Computed values

Calculations on TlCaBr3 in Cmcm with r2SCAN+rVV10 yield a theoretical energy band gap of 4.04 eV.
With HSE, we obtain for CuZnSn3P5 in C2 a theoretical energy band gap of 0.89 eV.
With HSE, we obtain for BaCl6Zr in R-3, No. 148 a theoretical energy band gap of 4.92 eV.
Calculations on F6PbTi in F-43m, No. 216 with an optimally tuned hybrid with spin-orbit coupling yield a theoretical energy band gap of 8.12 eV.